[rev-vdW-DF2] PbBr2 in R-3m, sheet, 2 layers: electron affinity = 4.47 eV
[PBEsol] BiLaO6Ti2 in R32, no. 155: density of states within about 0.4 eV of the Fermi level = 0.450 states/eV per atom
[HSE06] Mg3CdF8 in P2/m, neutral F vacancy (site 4 of 4), 24-atom cell (remark: doubtful): net spin moment of the cell = 0.500 μB, largest spin moment on one atom = 0.100 μB
[PBE] zincblende BiIn, (1 1 0) surface, d_slab = 14.5 Å: work function = 4.12 eV